DFT results

LDA gives YZrBi [I4/mmm] (compare: mixture) a V_LDA of 24.82 Å^3/atom, a LDA formation energy of -0.682 eV per atom and a maximum local magnetic moment (LDA) of 0.00 Bohr magnetons.